| formula | symmetry | system | functional | remark | result |
|---|---|---|---|---|---|
| rhombohedral MnSrF6(11-20) | R-3m, #166 | 10.7 Å film | PBEsol+U | - | total magnetic moment per atom 0.38 μ_B/atom |
| ErAu2In | Fm-3m | neutral In vacancy, 32-atom cell, from the pure elements | r2SCAN | doubtful: it includes the strain energy of another functional's geometry | formation energy E_f 1.64 eV |
| monoclinic InPtPdCa2 | C2, #5 | - | HSE06 | - | electronic DOS in a window of about ±0.4 eV centered on the Fermi energy 0.309 states/eV per atom; ΔE_mix vs. C2/c Ca2Pt2In and C2/c Ca2Pd2In -1.859 meV atom⁻¹ |
| tetragonal Ga2WHf2(100) | P4/mbm, #127 | 10.3 Å film | r2SCAN | - | electronic DOS in a window of about ±0.2 eV centered on the Fermi energy 0.823 states/eV per atom |